Simulation summary

We ran HSE06 on r²SCAN geometries on an O atom (bonded to 2 Ga and 1 Zn; 2.96 Å from the defect) at an O vacancy holding one H (charge +1; as H on metal; the missing O was bonded to 1 In, 2 Ga and 1 Zn; nearest metals Ga at 1.8 Å, Zn at 2.1 Å, In at 2.3 Å, Ga at 2.3 Å and Ga at 3.4 Å) in amorphous InGaZnO4 (remark: such values missed their lab check; a learned potential made the glass) and found that its nuclear quadrupole coupling constant C_Q of ¹⁷O is 6.19 MHz.